DFT results

SnPt2S4Se2 (P3m1), +1.5% uniaxial strain along [1-100]
functional: DD-PBE0
calculated band-gap energy: 0.73 eV